Simulation summary

Calculations on the etch step *HfF3 + HF(g) → *HfF3-F + H (on 1 OH) (HF splitting its H-F bond; once the site has reacted with 3 HF) on bare monoclinic HfO2(001) (1.06 nm² cell) with r2SCAN+rVV10 (remark: the surface is metastable, as it has a lower form) yield a length of the newly formed Hf-F bond in the product of 2.12 angstrom.